Crystal & Space group & Case & Method & Energy of substitution [eV] \\
\hline
Ba2Bi2O7 & #74 & As at the Bi position (AsBi) (site 1 of 2), 1 in every 8 substituted & HSE06 & -0.87 \\